First-principles data

When the reaction O-ZnCl* + H2O → O-Zn(OH)* + HCl (co-reactant's ligand exchange; following O-H* + ZnCl2 → O-ZnCl* + HCl; the grafted Zn is bonded to one O and one OH of the surface) on α-cristobalite SiO2(101) with a single-silanol surface concentration of 4.9 × 10¹⁴ cm⁻² (A_cell = 1.63 nm²) is calculated with r²SCAN+rVV10, the highest occupied level of the slab (after the step, with any gaseous product gone, relative to vacuum) is -7.45 eV, the lowest unoccupied level of the slab (after the step, with any gaseous product gone, relative to vacuum) is -1.85 eV and the change in the cell's outward dipole (after the step, with any gaseous product gone, from the surface before the step) is 0.03 e Å.